formula; symmetry; case; measured; functional; remark; formation energy [eV/atom]
SnGeSi4O12; C2; -; -; LDA; doubtful: it includes the strain energy of another functional's geometry; -2.59
luzonite AlAs4Ga3; P-43m; -; -; PBE; -; -0.38
Si4VW; C2/m; -; -; PBE; -; -0.39
InAlAsBi; R3m; -; -; LDA; -; -0.13
Mg2N4SiSn; Aem2; -; -; LDA; doubtful: the cell isn't fully relaxed; -0.98
Ca2O6RuTa; I4/m; -; -; r2SCAN; doubtful: it includes the strain energy of another functional's geometry; -2.70
Pb2SSe; C2/m; -; -; PW91; -; -0.68
AlBInN3; P3m1; -; -; PET-OMat-S (machine-learned potential); -; -0.38
PtRhTi2; P4/mmm; -; -; PBE; doubtful: it includes the strain energy of another functional's geometry; -0.75
O4RuW; P-6m2; -; -; LDA; doubtful: it includes the strain energy of another functional's geometry; -1.48
In2Mg2O5; P63/mmc; -; -; PBE; -; -1.99
c-hafnium dioxide; -; -; HfO2 (phase not stated): formation enthalpy = -271.5 kcal/mol, or -3.924 eV/atom (298 K); MS2; doubtful: it includes the strain energy of another functional's geometry; -3.63
cupric selenate (CuSeO4); Cmcm; -; CuSeO4 (phase not stated): formation enthalpy = -0.82652 eV/atom (298 K); r2SCAN; doubtful: it includes the strain energy of another functional's geometry; -0.67
K8SeTe3; Pm-3m; -; -; MACE-MPA-0+D3(BJ) (machine-learned potential); -; -1.05
InN2Sc; P3m1; -; -; revPBE; -; -0.83
CsF6Pb2Rb; P4/mmm; -; -; PET-MAD-S 1.6 (machine-learned potential); -; -2.70
AsCd2I; P3m1; -; -; PBE+D3(BJ); -; -0.27
As3Ga4Sb; Cm; -; -; r2SCAN+D4; -; -0.35
Si7Sn9; Pm; -; -; WC; doubtful: it includes the strain energy of another functional's geometry; 0.16
Au2Pt; P63/mmc; -; -; PET-OMat-S (machine-learned potential); -; 0.10
B4Co4Ho; P42/nmc; -; -; PBE; -; -0.51
Al3AsP2; P3m1; -; -; PBE; -; -0.58
C5Si5SnZr; Cm; -; -; PBE; -; 0.15
AlBiInP; Pmm2; -; -; MACE-MPA-0 (machine-learned potential); doubtful: it relaxed to a cell whose proportions differ from the given one's by over 8%; -0.11
CrSn2; P6422; -; -; r2SCAN; "not the ground state; doubtful: it includes the strain energy of another functional's geometry"; 0.31
CrB3P; P21/c; -; -; PBE; -; -0.04
antimony(III,V) oxide (SbO2); Fm-3m; -; Sb2O4 (phase not stated): formation enthalpy = -895.81 kJ/mol (298 K); r2SCAN; doubtful; -1.07
4H-zinc(II) sulfide; -; starting from P63mc structure 2; ZnS (sphalerite, F-43m): formation enthalpy = -205.98 kJ/mol, or -1.0674 eV/atom (298.15 K); PBE; -; -0.80
AgIn2Sn2; I4/mmm; -; -; PBEsol; -; 0.00
O2SnZn; P4/nmm; -; -; r2SCAN; doubtful: it includes the strain energy of another functional's geometry; -1.29
CoGeMoSi; Pmm2; -; -; PET-OMat-S (machine-learned potential); -; -0.10
AgO2Sb; C2/m; -; -; PBE+D3(BJ); doubtful: it includes the strain energy of another functional's geometry; -0.79